DFT results

compound & symmetry & system & method & remark & result \\
\hline
In$_{7}$P$_{6}$Sb & P1 & Ge$_{\mathrm{P}}$ (site 4 of 6), substitution level 1/12 & DFT-LDA & - & theoretical gap between filled and empty levels 0.000 eV \\
V$_{13}$Pd$_{3}$ & Amm2 & Pd$_{\mathrm{V}}$ (q = 0) (site 2 of 7), 32-atom simulation cell & HISS & - & density of states within about 0.4 eV of the Fermi level 0.633 states/eV per atom \\
MgV2O6 & C2/c & Cu substituting for Mg, 1 in 4 & r²SCAN & - & net spin moment of the cell 1 μB; largest spin moment on one atom 0.698 μB \\
MgScGa & F$\bar{4}$3m & - & GW (G0W0@r2SCAN) & doubtful: the gap is so narrow that the bands may be crossed or inverted & theoretical band gap 0.14 eV \\
BaPtAuBiSb & P21/m & - & r2SCAN+SOC & - & density of states within about 0.2 eV of the Fermi level 0.324 states/eV per atom \\
SrGe$_{2}$I$_{6}$ & C2/m & freestanding sheet, 1 monolayer & rev-vdW-DF2 & - & theoretical band gap 2.42 eV \\
Ca2RhPt3Si4 & P-4m2 & neutral Pt vacancy (4-fold site), 40-atom cell & r²SCAN & - & density of states within about 0.4 eV of the Fermi level 0.392 states/eV per atom \\
Sc4SbTe4 & C2/m & - & GGA-PBEsol & - & formation energy -1.20 eV per atom \\